DFT results

| compound | space group | theory | magnetic moment [μB per atom] |
|---|---|---|---|
| BaMnSi | P4/nmm | r²SCAN+rVV10 | 0.00 |
| Rh2IrPt4Cu2 | C2/m | r²SCAN+rVV10 | 0.00 |
| BaCd2I2Br4 | I4/mmm | r²SCAN+rVV10 | 0.00 |
| Ag3TeCl | R3 | r²SCAN+rVV10 | 0.00 |
| Mg2HgCd | Pmm2 | r²SCAN | 0.00 |
| ZnPt(CN)4 | Cccm | r²SCAN | 0.00 |
| LaIBr2 | Cmcm | r²SCAN+rVV10 | 0.00 |
| ZrTeCl2 | Imm2 | r²SCAN+D4 | 0.00 |
| LiZnBO3 | C2/c | HSE06 | 0.00 |
| LaLuBi2O6 | R3 | r²SCAN+D4 | 0.00 |
| AgGaAl6 | P-6m2 | r²SCAN | 0.00 |
| Rh2Sb | Pnma | r²SCAN | 0.00 |